Relaxed structures from a DFT study of WCl5 adsorbed on bare AlN(10-10)

They can include metastable forms and reference structures, such as a clean host or a free molecule. Learned potentials proposed many of the starting structures, and made any amorphous part.

A slab (Al48Cl5N48W, net moment 1 μB), relaxed in r2SCAN+rVV10 with the first 48 atoms held:
102
Lattice="10.556 0 0 -4.6852 8.7729 0 0 0 30" pbc="T T F"
N 8.3 0.931 5.001
N 0.482 2.393 5
N 3.22 3.856 5
N 5.958 5.318 5
N -1.861 6.78 5
N 0.877 8.242 5
Al 1.306 0.851 5.201
Al 4.044 2.313 5.201
Al 6.782 3.775 5.202
Al -1.037 5.237 5.201
Al 1.701 6.699 5.201
Al 4.439 8.161 5.201
Al 6.656 0.716 5.763
N 3.024 0.928 5.84
Al -1.162 2.178 5.763
N 5.762 2.39 5.841
Al 1.576 3.64 5.763
N -2.057 3.853 5.841
Al 4.313 5.102 5.763
N 0.681 5.315 5.84
Al -3.505 6.564 5.763
N 3.419 6.777 5.84
Al -0.767 8.026 5.763
N -4.399 8.239 5.84
N 6.92 0.221 7.64
N -0.898 1.683 7.64
N 1.84 3.146 7.64
N 4.577 4.608 7.64
N -3.241 6.07 7.64
N -0.503 7.532 7.64
Al -0.009 0.019 7.68
Al 2.728 1.482 7.68
Al 5.466 2.944 7.681
Al -2.352 4.406 7.681
Al 0.386 5.868 7.68
Al 3.123 7.33 7.68
Al 5.277 0.003 8.512
N 1.644 0.218 8.535
Al 8.015 1.465 8.512
N 4.381 1.681 8.535
Al 0.197 2.927 8.512
N 7.119 3.143 8.536
Al 2.934 4.389 8.512
N -0.699 4.605 8.535
Al 5.673 5.851 8.512
N 2.038 6.067 8.535
Al -2.146 7.314 8.512
N 4.777 7.529 8.535
Al 1.351 0.74 10.32
N 8.289 0.94 10.322
Al 4.111 2.202 10.324
N 0.475 2.41 10.303
Al 6.809 3.654 10.338
N 3.209 3.866 10.328
Al -0.991 5.131 10.324
N 5.94 5.35 10.342
Al 1.784 6.616 10.323
N -1.874 6.808 10.328
N 0.863 8.277 10.331
Al 4.519 8.049 10.367
N 0.679 5.352 11.126
Al 6.647 0.74 11.228
N 2.996 0.944 11.195
Al -1.17 2.198 11.176
Al 1.531 3.699 11.164
N 8.473 3.848 11.154
Al 4.283 5.126 11.224
Al -3.503 6.608 11.23
N 3.421 6.809 11.227
Al -0.776 8.035 11.236
N 5.717 2.4 11.258
N -4.372 8.298 11.293
Al 2.687 1.621 12.865
Al 0.556 5.83 12.936
N -0.881 1.729 12.987
N 1.736 3.221 12.991
Al 8.122 4.254 12.955
N 7.326 6 13.013
N -0.433 7.478 13.005
Al -0.001 0.062 13.143
N 6.952 0.212 13.053
Al 5.454 2.882 13.13
N 4.574 4.561 13.064
Al 3.179 7.309 13.11
N -0.802 4.787 13.71
Al 5.632 5.953 13.692
Al 8.007 1.552 13.775
N 2.088 6.062 13.839
N 4.258 1.55 13.877
Al 0.027 3.122 13.919
N 7.098 3.069 13.862
Al 2.871 4.467 13.857
Al -1.674 6.454 13.913
N 4.848 7.531 13.87
Al 0.62 8.731 13.871
N 1.661 0.612 14.184
W 2.967 0.89 15.398
Cl -0.448 2.433 15.93
Cl 3.026 3.366 15.859
Cl -2.034 7.171 15.937
Cl 0.743 8.766 16.094
Cl 2.48 0.926 17.652
